First-principles data

## amorphous InGaZnO4 of low density (4.75 g/cm³), O atom (bonded to 2 In and 1 Ga at 1.82 to 2.24 Å), defect-free, quenched sample 3
r2SCAN results
remark: such values missed their lab check; a learned potential made the glass; the sign means little, as η is near 1
¹⁷O quadrupole coupling constant (C_Q): 4.74 MHz
asymmetry η_Q of the quadrupole coupling tensor: 0.92